Simulation summary

## CdHfO3 with the perovskite structure, stress-free, space group R3c, pseudocubic axes a ≤ b ≤ c
r2SCAN+rVV10 results
remark: this method missed its lab check
soft-mode frequency along a: 99 cm-1
soft-mode frequency along b: 99 cm-1
soft-mode frequency along c: 99 cm-1
soft-mode share of the ionic permittivity along a: 0.13
soft-mode share of the ionic permittivity along b: 0.13
soft-mode share of the ionic permittivity along c: 0.13

## rutile TiO2 with 2 Gd for Ti and 1 O vacancy in 8 formula units, lowest arrangement found, stress-free, space group C2, the ideal rutile cell's axes a ≤ b
r2SCAN+rVV10 results
remark: this method missed its lab check; undoped rutile TiO2 comes out much too soft
soft-mode frequency along a: 249 cm-1
soft-mode frequency along b: 249 cm-1
soft-mode frequency along c: 93 cm-1
soft-mode share of the ionic permittivity along a: 0.22
soft-mode share of the ionic permittivity along b: 0.22
soft-mode share of the ionic permittivity along c: 0.26

## rocksalt-structured MgO, (001) film clamped to the lattice of NbN, space group I4/mmm, pseudocubic axes a ≤ b
PBEsol results
remark: the same calculation in r2SCAN+rVV10 missed its lab check; r2SCAN+rVV10 missed a lab check of how strain shifts anatase's soft mode
soft-mode frequency along a: 264 cm-1
soft-mode frequency along b: 264 cm-1
soft-mode frequency along c: 476 cm-1
soft-mode share of the ionic permittivity along a: 1
soft-mode share of the ionic permittivity along b: 1
soft-mode share of the ionic permittivity along c: 1

## Ge-doped rutile TiO2 (3 Ge replacing Ti in 8 formula units), one quasi-random cell, stress-free, space group C2/m, the ideal rutile cell's axes a ≤ b
LDA results
remark: the same calculation in r2SCAN+rVV10 missed its lab check; undoped rutile TiO2 comes out much too soft
soft-mode frequency along a: 129 cm-1
soft-mode frequency along b: 129 cm-1
soft-mode frequency along c: 220 cm-1
soft-mode share of the ionic permittivity along a: 0.22
soft-mode share of the ionic permittivity along b: 0.22
soft-mode share of the ionic permittivity along c: 0.15

## indium- and phosphorus-doped TiO2 anatase (1 In and 1 P in place of titanium in 8 formula units), lowest arrangement found, stress-free, space group Cm, the ideal anatase cell's axes a ≤ b
PBEsol results
remark: the same calculation in r2SCAN+rVV10 missed its lab check; the cell is polar, so this may be a frozen ferroelectric's response
soft-mode frequency along a: 164 cm-1
soft-mode frequency along b: 226 cm-1
soft-mode frequency along c: 221 cm-1
soft-mode share of the ionic permittivity along a: 0.21
soft-mode share of the ionic permittivity along b: 0.10
soft-mode share of the ionic permittivity along c: 0.15

## rutile TiO2/HfO2 (001) superlattice, 3 and 3 cation planes in turn, stress-free, space group Pm, the ideal rutile cell's axes a ≤ b
r2SCAN+rVV10 results
remark: this method missed its lab check; functionals give different space groups; the cell is polar, so this may be a frozen ferroelectric's response; undoped rutile TiO2 comes out much too soft
soft-mode frequency along a: 64 cm-1
soft-mode frequency along b: 64 cm-1
soft-mode frequency along c: 94 cm-1
soft-mode share of the ionic permittivity along a: 0.56
soft-mode share of the ionic permittivity along b: 0.25
soft-mode share of the ionic permittivity along c: 0.20

## Mg-substituted rutile TiO2 (8-f.u. supercell, 2 Mg_Ti, 2 oxygen vacancies), lowest arrangement found, stress-free, space group P1, the ideal rutile cell's axes a ≤ b
PBEsol results
remark: the same calculation in r2SCAN+rVV10 missed its lab check; the rutile cell is probably only metastable; undoped rutile TiO2 comes out much too soft
soft-mode frequency along a: 256 cm-1
soft-mode frequency along b: 126 cm-1
soft-mode frequency along c: 421 cm-1
soft-mode share of the ionic permittivity along a: 0.10
soft-mode share of the ionic permittivity along b: 0.15
soft-mode share of the ionic permittivity along c: 0.17

## perovskite CaTiO3 with 2 Y for Ca and 1 Ca vacancy in 8 formula units, lowest arrangement found, stress-free, space group Pm, pseudocubic axes a ≤ b ≤ c
PBEsol results
remark: the same calculation in r2SCAN+rVV10 missed its lab check; the perovskite cell's tilts and polarity may come from its cation order; the cell is polar, so this may be a frozen ferroelectric's response
soft-mode frequency along a: 78 cm-1
soft-mode frequency along b: 117 cm-1
soft-mode frequency along c: 154 cm-1
soft-mode share of the ionic permittivity along a: 0.65
soft-mode share of the ionic permittivity along b: 0.47
soft-mode share of the ionic permittivity along c: 0.12

## BaSnO3 with the perovskite structure, (111) film at +2% biaxial strain, space group R-3c, pseudocubic axes a ≤ b ≤ c
LDA results
remark: the same calculation in r2SCAN+rVV10 missed its lab check; functionals give different space groups; r2SCAN+rVV10 missed a lab check of how strain shifts anatase's soft mode
soft-mode frequency along a: 120 cm-1
soft-mode frequency along b: 120 cm-1
soft-mode frequency along c: 120 cm-1
soft-mode share of the ionic permittivity along a: 0.20
soft-mode share of the ionic permittivity along b: 0.20
soft-mode share of the ionic permittivity along c: 0.26

## coherent, periodic (111) multilayer of perovskite-phase SrTiO3 and CaHfO3, 2 and 2 cation planes in turn, stress-free, space group R3, pseudocubic axes a ≤ b ≤ c
LDA results
remark: the same calculation in r2SCAN+rVV10 missed its lab check; the cell is polar, so this may be a frozen ferroelectric's response; omits the quantum motion that keeps real SrTiO3 non-polar
soft-mode frequency along a: 202 cm-1
soft-mode frequency along b: 201 cm-1
soft-mode frequency along c: 218 cm-1
soft-mode share of the ionic permittivity along a: 0.15
soft-mode share of the ionic permittivity along b: 0.11
soft-mode share of the ionic permittivity along c: 0.12

## beryllium- and tantalum-doped TiO2 anatase (1 Be and 2 Ta in place of titanium in 8 formula units), lowest arrangement found, stress-free, space group P1, the ideal anatase cell's axes a ≤ b
PBEsol results
remark: the same calculation in r2SCAN+rVV10 missed its lab check; the cell is polar, so this may be a frozen ferroelectric's response
soft-mode frequency along a: 135 cm-1
soft-mode frequency along b: 241 cm-1
soft-mode frequency along c: 249 cm-1
soft-mode share of the ionic permittivity along a: 0.10
soft-mode share of the ionic permittivity along b: 0.35
soft-mode share of the ionic permittivity along c: 0.11

## rutile TiO2/SnO2 (001) superlattice, 3 and 3 cation planes in turn, stress-free, space group Amm2, the ideal rutile cell's axes a ≤ b
PBEsol results
remark: the same calculation in r2SCAN+rVV10 missed its lab check; the cell is polar, so this may be a frozen ferroelectric's response; undoped rutile TiO2 comes out much too soft
soft-mode frequency along a: 60 cm-1
soft-mode frequency along b: 60 cm-1
soft-mode frequency along c: 138 cm-1
soft-mode share of the ionic permittivity along a: 0.58
soft-mode share of the ionic permittivity along b: 0.58
soft-mode share of the ionic permittivity along c: 0.10

## perovskite SrTiO3 with 4 Ca for Sr in 8 formula units, one quasi-random cell, (110) film at 0% biaxial strain, space group Pm, pseudocubic axes a ≤ b
r2SCAN+rVV10 results
remark: this method missed its lab check; the perovskite cell's tilts and polarity may come from its cation order; for one orientation of the dopants; the cell is polar, so this may be a frozen ferroelectric's response; r2SCAN+rVV10 missed a lab check of how strain shifts anatase's soft mode; omits the quantum motion that keeps real SrTiO3 non-polar
soft-mode frequency along a: 54 cm-1
soft-mode frequency along b: 58 cm-1
soft-mode frequency along c: 93 cm-1
soft-mode share of the ionic permittivity along a: 0.71
soft-mode share of the ionic permittivity along b: 0.12
soft-mode share of the ionic permittivity along c: 0.68

## Be-alloyed rock-salt MgO containing 2 Be in place of Mg per 16 formula units, one quasi-random cell, (001) film at -1% biaxial strain, space group P1, pseudocubic axes a ≤ b
PBEsol results
remark: the same calculation in r2SCAN+rVV10 missed its lab check; r2SCAN+rVV10 missed a lab check of how strain shifts anatase's soft mode
soft-mode frequency along a: 453 cm-1
soft-mode frequency along b: 388 cm-1
soft-mode frequency along c: 388 cm-1
soft-mode share of the ionic permittivity along a: 0.12
soft-mode share of the ionic permittivity along b: 0.10
soft-mode share of the ionic permittivity along c: 0.09

## (Y, Ta) co-doped rutile TiO2 with 1 Y and 1 Ta on Ti sites in 16 formula units, lowest arrangement found, stress-free, space group Cm, the ideal rutile cell's axes a ≤ b
PBEsol results
remark: the same calculation in r2SCAN+rVV10 missed its lab check; the rutile cell can't hold a distortion that may lower it; functionals disagree on how polar it is; undoped rutile TiO2 comes out much too soft
soft-mode frequency along a: 39 cm-1
soft-mode frequency along b: 39 cm-1
soft-mode frequency along c: 68 cm-1
soft-mode share of the ionic permittivity along a: 0.19
soft-mode share of the ionic permittivity along b: 0.19
soft-mode share of the ionic permittivity along c: 0.25

## (Ta, N) co-doped rutile TiO2 with 1 Ta replacing Ti and 1 N replacing O in 8 formula units, lowest arrangement found, stress-free, space group Cm, the ideal rutile cell's axes a ≤ b
r2SCAN+rVV10 results
remark: this method missed its lab check; the cell is polar, so this may be a frozen ferroelectric's response; undoped rutile TiO2 comes out much too soft
soft-mode frequency along a: 80 cm-1
soft-mode frequency along b: 80 cm-1
soft-mode frequency along c: 94 cm-1
soft-mode share of the ionic permittivity along a: 0.18
soft-mode share of the ionic permittivity along b: 0.18
soft-mode share of the ionic permittivity along c: 0.37

## Be-alloyed rock-salt MgO containing 1 Be in place of Mg per 16 formula units, (001) film clamped to the lattice of TiN, space group Cm, pseudocubic axes a ≤ b
LDA results
remark: the same calculation in r2SCAN+rVV10 missed its lab check; r2SCAN+rVV10 missed a lab check of how strain shifts anatase's soft mode
soft-mode frequency along a: 385 cm-1
soft-mode frequency along b: 385 cm-1
soft-mode frequency along c: 407 cm-1
soft-mode share of the ionic permittivity along a: 0.15
soft-mode share of the ionic permittivity along b: 0.15
soft-mode share of the ionic permittivity along c: 0.11

## (Sb, N) co-doped anatase TiO2 (1 Sb_Ti + 1 N_O in 8 f.u.), lowest arrangement found, stress-free, space group Cm, the ideal anatase cell's axes a ≤ b
LDA results
remark: the same calculation in r2SCAN+rVV10 missed its lab check
soft-mode frequency along a: 253 cm-1
soft-mode frequency along b: 255 cm-1
soft-mode frequency along c: 323 cm-1
soft-mode share of the ionic permittivity along a: 0.47
soft-mode share of the ionic permittivity along b: 0.47
soft-mode share of the ionic permittivity along c: 0.22

## rutile TiO2, (111) film clamped to the lattice of RhO2, space group C2/m, the ideal rutile cell's axes a ≤ b
r2SCAN+rVV10 results
remark: this method missed its lab check; its symmetry isn't settled; r2SCAN+rVV10 missed a lab check of how strain shifts anatase's soft mode; undoped rutile TiO2 comes out much too soft
soft-mode frequency along a: 84 cm-1
soft-mode frequency along b: 84 cm-1
soft-mode frequency along c: 64 cm-1
soft-mode share of the ionic permittivity along a: 0.38
soft-mode share of the ionic permittivity along b: 0.38
soft-mode share of the ionic permittivity along c: 0.67

## perovskite BaTiO3, (110) film at +2% biaxial strain, space group Cm, pseudocubic axes a ≤ b
r2SCAN+rVV10 results
remark: this method missed its lab check; the cell is polar, so this may be a frozen ferroelectric's response; r2SCAN+rVV10 missed a lab check of how strain shifts anatase's soft mode
soft-mode frequency along a: 155 cm-1
soft-mode frequency along b: 155 cm-1
soft-mode frequency along c: 166 cm-1
soft-mode share of the ionic permittivity along a: 0.11
soft-mode share of the ionic permittivity along b: 0.11
soft-mode share of the ionic permittivity along c: 0.23

## perovskite SrHfO3 with 1 Sc for Hf and 1 F for O in 8 formula units, lowest arrangement found, stress-free, space group P1, pseudocubic axes a ≤ b ≤ c
LDA results
remark: the same calculation in r2SCAN+rVV10 missed its lab check
soft-mode frequency along a: 133 cm-1
soft-mode frequency along b: 203 cm-1
soft-mode frequency along c: 218 cm-1
soft-mode share of the ionic permittivity along a: 0.13
soft-mode share of the ionic permittivity along b: 0.12
soft-mode share of the ionic permittivity along c: 0.08

## rutile TiO2 with 4 Ce for Ti in 8 formula units, one quasi-random cell, stress-free, space group P1, the ideal rutile cell's axes a ≤ b
LDA results
remark: the same calculation in r2SCAN+rVV10 missed its lab check; the rutile cell is partly reconstructed; the cell is polar, so this may be a frozen ferroelectric's response; undoped rutile TiO2 comes out much too soft
soft-mode frequency along a: 184 cm-1
soft-mode frequency along b: 188 cm-1
soft-mode frequency along c: 240 cm-1
soft-mode share of the ionic permittivity along a: 0.16
soft-mode share of the ionic permittivity along b: 0.12
soft-mode share of the ionic permittivity along c: 0.13

## anatase TiO2 co-doped with 1 La substituting for Ti and 1 interstitial H per 16 formula units, lowest arrangement found, stress-free, space group Pm, the ideal anatase cell's axes a ≤ b
PBEsol results
remark: the same calculation in r2SCAN+rVV10 missed its lab check
soft-mode frequency along a: 252 cm-1
soft-mode frequency along b: 237 cm-1
soft-mode frequency along c: 274 cm-1
soft-mode share of the ionic permittivity along a: 0.15
soft-mode share of the ionic permittivity along b: 0.38
soft-mode share of the ionic permittivity along c: 0.11

## (N, F) co-doped SrHfO3 perovskite (1 N and 1 F on O sites per 8 f.u.), lowest arrangement found, stress-free, space group P1, pseudocubic axes a ≤ b ≤ c
PBEsol results
remark: the same calculation in r2SCAN+rVV10 missed its lab check
soft-mode frequency along a: 125 cm-1
soft-mode frequency along b: 205 cm-1
soft-mode frequency along c: 135 cm-1
soft-mode share of the ionic permittivity along a: 0.15
soft-mode share of the ionic permittivity along b: 0.14
soft-mode share of the ionic permittivity along c: 0.09

## LaInO3 with the perovskite structure, stress-free, space group Pnma, pseudocubic axes a ≤ b ≤ c
r2SCAN+rVV10 results
remark: this method missed its lab check
soft-mode frequency along a: 111 cm-1
soft-mode frequency along b: 141 cm-1
soft-mode frequency along c: 141 cm-1
soft-mode share of the ionic permittivity along a: 0.26
soft-mode share of the ionic permittivity along b: 0.21
soft-mode share of the ionic permittivity along c: 0.21

## rutile TiO2 with 1 B for Ti and 1 interstitial H in 8 formula units, lowest arrangement found, stress-free, space group P1, the ideal rutile cell's axes a ≤ b
PBEsol results
remark: the same calculation in r2SCAN+rVV10 missed its lab check; the cell is polar, so this may be a frozen ferroelectric's response; undoped rutile TiO2 comes out much too soft
soft-mode frequency along a: 82 cm-1
soft-mode frequency along b: 82 cm-1
soft-mode frequency along c: 143 cm-1
soft-mode share of the ionic permittivity along a: 0.24
soft-mode share of the ionic permittivity along b: 0.16
soft-mode share of the ionic permittivity along c: 0.22

## perovskite LaScO3, (111) film at +2% biaxial strain, space group P21/c, pseudocubic axes a ≤ b ≤ c
LDA results
remark: the same calculation in r2SCAN+rVV10 missed its lab check; r2SCAN+rVV10 missed a lab check of how strain shifts anatase's soft mode
soft-mode frequency along a: 158 cm-1
soft-mode frequency along b: 158 cm-1
soft-mode frequency along c: 133 cm-1
soft-mode share of the ionic permittivity along a: 0.25
soft-mode share of the ionic permittivity along b: 0.25
soft-mode share of the ionic permittivity along c: 0.55

## (Al, Ta) co-doped rutile TiO2 with 1 Al and 1 Ta on Ti sites in 8 formula units, lowest arrangement found, (101) film clamped to the lattice of IrO2, space group P1, the ideal rutile cell's axes
r2SCAN+rVV10 results
remark: this method missed its lab check; for one orientation of the dopants; r2SCAN+rVV10 missed a lab check of how strain shifts anatase's soft mode; undoped rutile TiO2 comes out much too soft
soft-mode frequency along a: 110 cm-1
soft-mode frequency along b: 118 cm-1
soft-mode frequency along c: 220 cm-1
soft-mode share of the ionic permittivity along a: 0.21
soft-mode share of the ionic permittivity along b: 0.37
soft-mode share of the ionic permittivity along c: 0.36

## Be-doped rutile TiO2 with 1 Be replacing Ti and 1 O vacancy per 8 formula units, lowest arrangement found, stress-free, space group P1, the ideal rutile cell's axes a ≤ b
PBEsol results
remark: the same calculation in r2SCAN+rVV10 missed its lab check; the cell is polar, so this may be a frozen ferroelectric's response; undoped rutile TiO2 comes out much too soft
soft-mode frequency along a: 100 cm-1
soft-mode frequency along b: 99 cm-1
soft-mode frequency along c: 145 cm-1
soft-mode share of the ionic permittivity along a: 0.14
soft-mode share of the ionic permittivity along b: 0.12
soft-mode share of the ionic permittivity along c: 0.39

## Ca-doped BaZrO3 perovskite (6 Ca replacing Ba per 8 f.u.), one quasi-random cell, stress-free, space group P42mc, pseudocubic axes a ≤ b ≤ c
r2SCAN+rVV10 results
remark: this method missed its lab check; the perovskite cell's tilts and polarity may come from its cation order; the cell is polar, so this may be a frozen ferroelectric's response
soft-mode frequency along a: 126 cm-1
soft-mode frequency along b: 59 cm-1
soft-mode frequency along c: 59 cm-1
soft-mode share of the ionic permittivity along a: 0.14
soft-mode share of the ionic permittivity along b: 0.32
soft-mode share of the ionic permittivity along c: 0.32

## (Gd, F) co-doped rutile TiO2 with 1 Gd replacing Ti and 1 F replacing O in 8 formula units, lowest arrangement found, stress-free, space group P1, the ideal rutile cell's axes a ≤ b
LDA results
remark: the same calculation in r2SCAN+rVV10 missed its lab check; the cell is polar, so this may be a frozen ferroelectric's response; undoped rutile TiO2 comes out much too soft
soft-mode frequency along a: 60 cm-1
soft-mode frequency along b: 198 cm-1
soft-mode frequency along c: 177 cm-1
soft-mode share of the ionic permittivity along a: 0.15
soft-mode share of the ionic permittivity along b: 0.24
soft-mode share of the ionic permittivity along c: 0.23

## rutile-phase TiO2, (101) film at -1% biaxial strain, space group P21/c, the ideal rutile cell's axes
PBEsol results
remark: the same calculation in r2SCAN+rVV10 missed its lab check; r2SCAN+rVV10 missed a lab check of how strain shifts anatase's soft mode; undoped rutile TiO2 comes out much too soft
soft-mode frequency along a: 79 cm-1
soft-mode frequency along b: 76 cm-1
soft-mode frequency along c: 79 cm-1
soft-mode share of the ionic permittivity along a: 0.47
soft-mode share of the ionic permittivity along b: 0.12
soft-mode share of the ionic permittivity along c: 0.84